Computed values

DFT (r2SCAN) gives CoZr$_4$S$_8$ in C2/m a bulk modulus of 60 GPa.

r2SCAN+U predicts that Ag(VO)$_2$(PO$_4$)$_2$ in P2$_1$/c has an elastic constant (C11) of 172 GPa, an elastic constant (C12) of 51.3 GPa, an elastic constant (C13) of 57.1 GPa, an elastic constant (C22) of 104 GPa, an elastic constant (C23) of 59.9 GPa and an elastic constant (C33) of 149 GPa.

DFT (r2SCAN) predicts that LaMgPdZn2 in Imm2 has an electrons per atom (filled shells, Zn 3d) of 10 and a band centre from the Fermi level (filled shells, Zn 3d) of -7.39 eV.

DFT (r2SCAN) predicts that La2MgNi4As3 in P-4m2 has a resistivity times mean free path along worst axis of 25.6 ×10⁻¹⁶ Ω m².

r2SCAN+rVV10 predicts that C$_4$H$_7$I$_2$NS$_2$ in Cc has an electron density of states mass of 13 m_e, an effective density of conduction states at 300 K of 1.1e+21 per cm³, a distance to the next conduction band of 0.00 eV, a hole mass of 7.7 m_e, a hole density of states mass of 14 m_e and an effective density of valence states at 300 K of 1.3e+21 per cm³.

r2SCAN+rVV10 gives C$_8$H$_{15}$ClFNO$_4$ in P-1 a field gradient Vzz (N) of 1.97 ×10²¹ V/m², a field gradient's asymmetry (N) of 0.06, a quadrupole coupling size (N) of 0.974 MHz, a highest NQR line (N) of 0.744 MHz, a field gradient Vzz (Cl) of 2.36 ×10²¹ V/m² and a field gradient's asymmetry (Cl) of 0.76.

DFT (r2SCAN) predicts that V$_5$Mo$_2$ in C2/m has a unscreened plasma energy of free electrons of 5.07 eV, a least unscreened plasma energy over polarisations of 4.99 eV, a lowest plasmon of 10.92 eV, a plasmonic quality −ε1/ε2 at 633 nm of 0.05, a sunlight absorbed by an opaque piece of 34 % and a daylight through a 10 nm film of 16 %.

hybrid DFT (HSE06) gives Cs$_{11}$RbO$_3$ in Pmn2$_1$ a computed band gap of 0.0 eV.

DFT (r2SCAN) predicts that SrCu8P4 in I4/m has a computed band gap of 0.0 eV.

r2SCAN+rVV10 gives Sr2AgAu3Sb4 in P-4m2 a colour CIELAB (L*) of 73, a colour CIELAB (a*) of -1, a colour CIELAB (b*) of -2 and a colour CIELAB (C*) of 2.

r2SCAN+rVV10 gives C12H12CaN2O8 in P21/c an electrons per atom (filled shells, H 1s) of 0.6 and a band centre from the valence band top (filled shells, H 1s) of -6.27 eV.

r2SCAN shifted to the HSE06 gap predicts that PbNbF6 in C2/m has a refractive index at 589 nm (at 20° from a) of 1.57, a refractive index at 589 nm (at 12° from c) of 1.60 and a refractive index at 589 nm (along b) of 1.62.

r2SCAN+U gives Tl$_2$InPuCl$_6$ in P2$_1$/c a sizes of spin moments (with spin-orbit coupling, Pu) of 4.55 μB and a net spin moment (with spin-orbit coupling) of 4.85 μB per formula unit.

DFT (r2SCAN) gives Mg$_6$PdIn$_5$ in Cmmm a field gradient Vzz (Pd) of 2.21 ×10²¹ V/m², a field gradient's asymmetry (Pd) of 0.48, a quadrupole coupling size (Pd) of 35.3 MHz and a highest NQR line (Pd) of 10.2 MHz.

DFT (r2SCAN) gives Pt5Sn in Cmmm a bulk modulus of 237 GPa.

DFT (r2SCAN) gives delafossite AgRhO$_2$ in R-3m a mean electron effective mass of 0.49 m_e.

DFT (r2SCAN) predicts that SrMg$_9$Ga$_2$ in I4$_1$/amd has a volume of 23 Å³/atom.

r2SCAN+U gives Na$_3$TiP$_3$O$_9$N in P1 a nearest neighbours (P–O) of 1.50 Å, a nearest neighbours (P–N) of 1.72 Å, a nearest neighbours (Ti–O) of 1.98 Å and a nearest neighbours (Na–O) of 2.31 Å.

DFT (r2SCAN) gives Ba3Y2O5Br2 in I4/mmm a nearest neighbours (Y–O) of 2.12 Å, a nearest neighbours (Ba–O) of 2.75 Å and a nearest neighbours (Y–Br) of 3.16 Å.

DFT (r2SCAN) predicts that Mg6Zn6In in Immm has a volume of 19 Å³/atom.

r2SCAN+rVV10 gives Rb$_2$CdGeCl$_6$ in Fm-3m a mean Bader basin volume (Rb) of 29.9 Å³, a mean Bader basin volume (Cd) of 15.3 Å³, a mean Bader basin volume (Ge) of 15.1 Å³ and a mean Bader basin volume (Cl) of 31.7 Å³.

DFT (r2SCAN) gives Ca$_2$Pd$_3$ZnGe$_4$ in P-4m2 an electrons per atom (filled shells, Pd 4d) of 9.3, a band centre from the Fermi level (filled shells, Pd 4d) of -3.65 eV, an electrons per atom (filled shells, Zn 3d) of 10, a band centre from the Fermi level (filled shells, Zn 3d) of -7.50 eV, an electrons per atom (filled shells, Ge 4s) of 1.6 and a band centre from the Fermi level (filled shells, Ge 4s) of -8.71 eV.

r2SCAN shifted to the HSE06 gap gives K$_3$Sc$_2$PuS$_6$ in C2/m a refractive index at long wavelengths of 2.18, an electronic permittivity of 4.76, a refractive index at 589 nm of 2.30, a birefringence at long wavelengths of 0.181, a birefringence at 589 nm of 0.248 and an onset of direct absorption at 1 per μm of 2.76 eV.

hybrid DFT (HSE06) predicts that Cs2B12H12 in Fm-3 has a computed band gap of 6.5 eV.

r2SCAN+rVV10 predicts that LuInI$_6$ in C2 has an electron mass within layers of 1.4 m_e, an electron density of states mass of 2.3 m_e, an effective density of conduction states at 300 K of 9e+19 per cm³, a distance to the next conduction band of 1.85 eV, a hole mass of 1.4 m_e and a hole mass within layers of 1.9 m_e.

DFT (r2SCAN) predicts that LiTaH$_4$ in P4/mmm has a reflectance (450 nm) of 39 %, a reflectance (550 nm) of 49 %, a reflectance (633 nm) of 49 % and a reflectance (650 nm) of 49 %.

DFT (r2SCAN) gives SrGaSn in P63/mmc a reflectance (450 nm) of 54 %, a reflectance (550 nm) of 56 %, a reflectance (633 nm) of 53 % and a reflectance (650 nm) of 54 %.

DFT (r2SCAN) predicts that Co$_2$NiAl$_4$ in R-3m has a field gradient Vzz (Co) of -0.27 ×10²¹ V/m², a field gradient's asymmetry (Co) of 0.00, a quadrupole coupling size (Co) of 2.77 MHz, a highest NQR line (Co) of 0.594 MHz, a field gradient Vzz (Ni) of 0.48 ×10²¹ V/m² and a field gradient's asymmetry (Ni) of 0.00.

r2SCAN+U gives CeZnB$_5$O$_{10}$ in P2$_1$/c a shear modulus of 74.5 GPa, a Young's modulus of 193 GPa, a Poisson ratio of 0.30, a density of 4.41 g/cm³, a hydrostatic bulk modulus of 158 GPa and a universal anisotropy index of 0.55.

DFT (r2SCAN) predicts that ScIr$_6$Ga$_5$ in Cmmm has a mean Bader basin volume (Sc) of 8.7 Å³, a mean Bader basin volume (Ir) of 18.6 Å³ and a mean Bader basin volume (Ga) of 10.1 Å³.

DFT (r2SCAN) gives YZrRu$_2$ in P4/mmm (remark: metallic, and in good metals electrons carry most of the heat) a bulk over shear modulus of 2.18, a longitudinal sound speed of 5.34 km/s, a transverse sound speed of 2.85 km/s, a mean sound speed of 3.18 km/s, a Debye temperature of 359 K and a minimum lattice thermal conductivity of 0.88 W/(m K).

DFT (r2SCAN) predicts that Zr$_{11}$Sb$_{18}$ in I-42d has an absorption of a small sphere in water (400 to 700 nm) of 11 μm²/μm³ and an absorption of a small sphere in water (700 to 1350 nm) of 5.8 μm²/μm³.